Formula	Symmetry	Case	Method	Remark	Result
Nb2CAs MAX phase	P63/mmc	neutral Nb vacancy, 32-atom cell	rSCAN	-	density of states within about 0.4 eV of the Fermi level 0.281 states/eV per atom
AgH₄Li₃Pt₂	C2	-	LDA	doubtful	density of states within about 0.4 eV of the Fermi level 0.132 states/eV per atom
HfSeTe	-	Nb substituting for Hf in a sheet, 25% Nb	LDA	-	density of states within about 0.4 eV of the Fermi level 0.370 states/eV per atom
MAX-phase CGaMo₂	-	neutral interstitial nitrogen atom (Nᵢ), supercell size: 32 atoms	PBE	-	density of states within about 0.4 eV of the Fermi level 0.527 states/eV per atom
GeSb₂Se₄	R-3m	-	PBE	-	density of states within about 0.4 eV of the Fermi level 0.406 states/eV per atom
CaF2-type Al₂Pt	-	neutral antisite aluminum on the platinum sublattice (Al_Pt), supercell size: 48 atoms	PBEsol	-	density of states within about 0.4 eV of the Fermi level 0.368 states/eV per atom
Ag₃As	P6₃/mmc	-	PBE	-	density of states within about 0.4 eV of the Fermi level 0.318 states/eV per atom
AlAsGa₃N₃	P3m1	neutral antisite aluminum on the gallium sublattice (Al_Ga) (site 1 of 6), supercell size: 48 atoms	PBE	-	density of states within about 0.4 eV of the Fermi level 0.129 states/eV per atom
VCoNiSi3	R3m	-	r²SCAN	-	density of states within about 0.4 eV of the Fermi level 0.492 states/eV per atom
GaAl2NAs2	Imm2	neutral Al-on-Ga antisite, 30-atom cell	PBE	-	density of states within about 0.4 eV of the Fermi level 0.043 states/eV per atom
AlAu₃LaSi	P2/m	-	r²SCAN	-	density of states within about 0.4 eV of the Fermi level 0.345 states/eV per atom
HfSe₈Ti₂Zr	P2/m	phosphorus replacing selenium (P_Se) (site 3 of 4), substitution level 1/16	r2SCAN+rVV10	-	density of states within about 0.4 eV of the Fermi level 0.230 states/eV per atom
BaCuP	P6₃/mmc	neutral vacancy on the copper sublattice (V_Cu), supercell size: 24 atoms	RPBE	-	density of states within about 0.4 eV of the Fermi level 0.277 states/eV per atom
GaGeIn₃Te₅	C2	-	r²SCAN	-	density of states within about 0.4 eV of the Fermi level 0.378 states/eV per atom
Al₂CNZr₄	P-3m1	neutral vacancy on the zirconium sublattice (V_Zr) (next to 3 C), supercell size: 32 atoms	LDA	-	density of states within about 0.4 eV of the Fermi level 0.510 states/eV per atom
C₃TiV₂	Immm	-	PBEsol	-	density of states within about 0.4 eV of the Fermi level 0.433 states/eV per atom; Drude plasma energy (mean over directions) 5.032 eV; resistivity times mean free path, ρλ (mean over directions) 9.141 10⁻¹⁶ Ω m²; energy of mixing from TiC and VC in the Fm-3m structure -1.877 meV/atom
HfSi₈Ti₃	C222	arsenic replacing silicon (As_Si) (next to 5 Si and 5 Ti), substitution level 1/24	r²SCAN	-	density of states within about 0.4 eV of the Fermi level 0.322 states/eV per atom
LaIr3B2	P6/mmm	neutral La vacancy, 36-atom cell	r²SCAN	-	density of states within about 0.4 eV of the Fermi level 0.358 states/eV per atom
C₂NbTa	P-6m2	phosphorus replacing carbon (P_C), x_P = 25%	LDA	-	density of states within about 0.4 eV of the Fermi level 0.458 states/eV per atom
MoSe₄Sn	P-6m2	arsenic replacing selenium (As_Se) (next to 3 Mo), substitution level 1/16	rev-vdW-DF2	-	density of states within about 0.4 eV of the Fermi level 0.348 states/eV per atom
CaNi₂P₂	I4/mmm	-	PBEsol	-	density of states within about 0.4 eV of the Fermi level 0.470 states/eV per atom
AsSn₃Te₇Zr	Cm	two dopants in close proximity	r²SCAN	doubtful: the cells may differ in a second way, such as a distortion that only some of them made, so their differences needn't come from the stated change	density of states within about 0.4 eV of the Fermi level 0.209 states/eV per atom
α-BW	-	-	PBE	-	density of states within about 0.4 eV of the Fermi level 0.301 states/eV per atom
GeSi9C2	P1	neutral Si vacancy (site 9 of 9), 24-atom cell	r2SCAN+SOC	-	density of states within about 0.4 eV of the Fermi level 0.203 states/eV per atom
C5Si7	P3m1	H substituting for C (site 5 of 5), 5% H	LDA	doubtful: the cells may differ in a second way, such as a distortion that only some of them made, so their differences needn't come from the stated change	density of states within about 0.4 eV of the Fermi level 0.160 states/eV per atom
BaNiS₂	P4/nmm	aluminum replacing nickel (Al_Ni), x_Al = 12.5%	PBEsol	-	density of states within about 0.4 eV of the Fermi level 0.519 states/eV per atom; spin polarisation near the Fermi level -3.83 %; net spin moment of the cell 1.282 μB; largest spin moment on one atom 0.243 μB
CGe₃Si₄	P-43m	neutral antisite silicon on the carbon sublattice (Si_C), supercell size: 32 atoms	PW91	-	density of states within about 0.4 eV of the Fermi level 0.057 states/eV per atom
CSiV₂	R-3m	-	r²SCAN	-	density of states within about 0.4 eV of the Fermi level 0.869 states/eV per atom
Co₆NbTa	Fm-3m	neutral antisite tantalum on the cobalt sublattice (Ta_Co), supercell size: 32 atoms	LDA	-	density of states within about 0.4 eV of the Fermi level 1.008 states/eV per atom
ZrTi3Si8	Amm2	neutral Zr-on-Ti antisite (site 1 of 2), 36-atom cell	revPBE	-	density of states within about 0.4 eV of the Fermi level 0.279 states/eV per atom
AgW₄	I4/mmm	indium replacing silver (In_Ag), substitution level 1/5	PBEsol	-	density of states within about 0.4 eV of the Fermi level 0.758 states/eV per atom
C54 Si₂Ti	-	-	WC	-	density of states within about 0.4 eV of the Fermi level 0.357 states/eV per atom